Computed values

Ba2SrWO6 (space group R-3), Eu on Sr's site by r2SCAN with HSE06 band edges (remark: Its formation energy is below zero at every Fermi level, so either the crystal takes up this defect in bulk, or a competing phase that would limit it isn't listed) => transition level above valence band (+3/+2) 1.04 eV, transition level below conduction band (+3/+2) 3.40 eV, transition level above valence band (+2/+1) 1.31 eV, transition level below conduction band (+2/+1) 3.12 eV, transition level above valence band (+1/0) 3.21 eV, transition level below conduction band (+1/0) 1.23 eV
La2Al2Ge3 (space group C2/m), (10-1) surface, ending in Ge over Al by r²SCAN => tensile surface stress averaged over directions 0.8 N/m
brownmillerite Al₂Ca₂O₅, lithium substituting for calcium by r2SCAN with HSE06 band edges (remark: further charges may be stable) => zero phonon line (electron capture at charge 0) 4.21 eV, relaxation energy (electron capture at charge 0) 1.17 eV, mean phonon energy (electron capture at charge 0) 68 meV, lower bound on the Huang Rhys factor (electron capture at charge 0) 17.2, classical barrier to nonradiative capture (electron capture at charge 0) 1.97 eV, emission peak if radiative (electron capture at charge 0) 3.04 eV
CoSn-type FeSn (10-11) surface, terminated by half a plane of Fe over Sn by r²SCAN => moment within spheres of topmost atoms (Fe) 2.95 μB
Ba₃O₆Y₂ (space group I4/mmm, no. 139), hydrogen interstitial defect by HSE => transition level above valence band (+1/-1) 2.47 eV, transition level below conduction band (+1/-1) 1.51 eV
AsCuGa₂Te₂ (space group I-4m2, no. 119) by r2SCAN+rVV10 with HSE06 band edges => p type limit above valence band -0.38 eV, n type limit below conduction band 0.38 eV
ThGeO4 (space group I41/a), (001) surface, ending in 2 O over ThGe, from the bulk band edges by HSE => ionization potential 8.14 eV
monoclinic wolframite NbO₄Sc (010) surface, terminated by 2 O over Sc by r²SCAN => outer atoms move out from slab middle (O) 0.02 Å
AgPSr (space group P6₃/mmc, no. 194), hydrogen interstitial defect by r2SCAN with HSE06 band edges (remark: further charges may be stable) => transition level above valence band (+1/-1) 0.05 eV, transition level below conduction band (+1/-1) 0.83 eV
LaTaON2 (space group Fmmm), (110) surface, ending in ON over La2Ta2N2, from the bulk band edges by r²SCAN => ionization potential 4.70 eV
Ag₂In₂Se₃Te (space group C2, no. 5) by r2SCAN+rVV10 => formation energy -0.45 eV per atom
NaO₂Y (001) surface (space group C2/c, no. 15), terminated by O over NaY by r²SCAN => filled surface states above valence top 0.45 eV, empty surface states below conduction bottom 1.05 eV, tensile surface stress averaged over directions 1.5 N/m
2H-Se₂W (space group P6₃/mmc, no. 194), complex of oxygen substituting for selenium and phosphorus substituting for selenium by r²SCAN => transition level above valence band (0/-1) 0.04 eV
Bi2SiO5 (space group Cmc21), Cl on O's site, site 8b at 0.25 0.49 0.22 by r2SCAN with HSE06 band edges (remark: further charges may be stable) => zero phonon line (hole capture at charge 0) 3.82 eV, relaxation energy (hole capture at charge 0) 1.16 eV, mean phonon energy (hole capture at charge 0) 41 meV, lower bound on the Huang Rhys factor (hole capture at charge 0) 28.2, classical barrier to nonradiative capture (hole capture at charge 0) 1.51 eV, emission peak if radiative (hole capture at charge 0) 2.65 eV
MgO₃V (space group Cmcm, no. 63), neutral magnesium vacancy, magnesium chemical potential at its upper limit by r2SCAN+U => change of net moment 0.0 μB
Ag₂SnTe₄Zn (space group I-4, no. 82), aluminum substituting for zinc by r2SCAN+rVV10 with HSE06 band edges => transition level above valence band (+1/0) 0.87 eV, transition level below conduction band (+1/0) 0.01 eV
ZrNiSi (space group Pnma), (100) surface, ending in half a plane of Zr over half a plane of Zr and Ni by r²SCAN => work function 3.66 eV
C₆H₄Cl₃CsN₂O₃ (001) surface (space group P2₁/m, no. 11), terminated by Cl (out of HCl) over Cl, C, C, H (out of HCl) and N by r2SCAN+rVV10 => calculated gap at face 3.67 eV
skutterudite P₁₂Ru₄Y (100) surface, terminated by 4 P over 4 Ru by r²SCAN => work function 4.89 eV
LaBi3Se6 (space group P21/m), Se vacancy, site 2e at 0.57 0.25 0.4 by r2SCAN+rVV10 with HSE06 band edges (remark: further charges may be stable) => transition level above valence band (+2/0) 0.61 eV, transition level below conduction band (+2/0) 0.96 eV, transition level above valence band (0/-2) 1.20 eV, transition level below conduction band (0/-2) 0.38 eV
Ba₂CaO₆U (space group C2/m, no. 12), uranium vacancy, growth conditions giving the lowest defect formation energy by r2SCAN with HSE06 band edges (remark: further charges may be stable) => formation energy with Fermi level at valence band top (charge -2) 10.58 eV, formation energy with Fermi level at valence band top (charge -3) 13.40 eV, formation energy with Fermi level at valence band top (charge -4) 15.89 eV, formation energy with Fermi level at valence band top (charge -6) 21.73 eV
Pr₅Sn₃ (0001) surface (space group P6₃/mcm, no. 193), terminated by Pr₃Sn₃ over 2 Pr by r²SCAN => work function 3.45 eV
Ag₃NbS₄ (space group P-43m, no. 215), native silver interstitial by r2SCAN+rVV10 with HSE06 band edges => zero phonon line (hole capture at charge 0) 1.73 eV, relaxation energy (hole capture at charge 0) 0.05 eV, emission peak if radiative (hole capture at charge 0) 1.67 eV, emission width at 300 K (hole capture at charge 0) 0.12 eV
TiO2, La migration by the vacancy mechanism, anatase, on Ti's site, paired with a vacancy of Ti, charge -5 by HSE (remark: this method missed its lab check) => migration barrier (along [1 0 0]) 2.30 eV